DFT results

Ta3Be2B4 (C2/m), (001) facet | r2SCAN | adsorption energy of whole H2O in r2SCAN: -0.84 eV
Ti3NbN4 (Pm-3m), (100) surface | r2SCAN | adsorption energy of whole H2O in r2SCAN: -0.66 eV
Ta3Co2Au3 (P2/m), (001) surface | r2SCAN | adsorption energy of whole H2O in r2SCAN: -0.24 eV
In5Zr5Nb4N6 (P3m1), (0001) facet | r2SCAN | adsorption energy of whole H2O in r2SCAN: -0.29 eV
MoCoIr2 (Cmcm), (001) surface | r2SCAN | adsorption energy of whole H2O in r2SCAN: -0.86 eV
Fe2Co4PdPt8Al (P4/mmm), (114) surface | r2SCAN | adsorption energy of whole H2O in r2SCAN: -0.65 eV
rock-salt tantalum carbide, (100) facet | r2SCAN | adsorption energy of whole H2O in r2SCAN: -0.63 eV
Mo3S4 (R-3), (10-11) facet | r2SCAN | adsorption energy of whole H2O in r2SCAN: -0.97 eV
γ′-tetranickel nitride, (100) facet | r2SCAN | adsorption energy of whole H2O in r2SCAN: -0.74 eV
MoTc7As15Te (Pm), (101) surface | r2SCAN | adsorption energy of whole H2O in r2SCAN: -0.89 eV
Zr2SnN (P6_3/mmc), (10-10) facet | r2SCAN | adsorption energy of whole H2O in r2SCAN: -0.79 eV
TiSiS (P4/nmm), (001) facet | r2SCAN | adsorption energy of whole H2O in r2SCAN: -0.44 eV